B in the Σ5 (001) twist grain boundary of FCC Ir, one solute atom per 0.74 nm²; RPBE (remark: the same calculation in r2SCAN missed its lab check); segregation energy at the most stable site, relative to an interstitial site in bulk Ir (negative = favorable segregation): -1.25 eV